Crystal; Symmetry; Functional; Remark; Result; lab value
AuGaPdSc; F-43m; revTPSS; -; formation energy -0.75 eV atom⁻¹; -
O₅Ti₃; Cc; r2SCAN+U; not an altermagnet; "current spin polarization along the optimal direction 0.00 %; max. AM spin splitting 0.00 eV; avg. altermagnetic splitting ΔE_avg 0.000 eV"; -
NbNiO₅Y; P-1; r2SCAN+U; -; calculated band-gap energy 2.52 eV; -
Cd₂O₅Sc₂; Pbam; DFT (r2SCAN); -; formation energy -2.65 eV atom⁻¹; -
Ba₃P₄Y₂; I4/mmm; DFT (r2SCAN); -; magnetic moment per atom 0.00 μB per atom; -
GaIrZn; C2/c; r2SCAN+rVV10; -; B_0 194 GPa; -
NaO₈Ru₃; P-3m1; DFT (r2SCAN); -; "modulus of rigidity (G) 30 GPa; tensile modulus 75 GPa"; -
O₂Ti; P-31m; r2SCAN+U+rVV10; -; volumetric mass density 4.35 g/cm3; O2Ti (rutile, P42/mnm): density = 4.2 g/cm³ (specific gravity)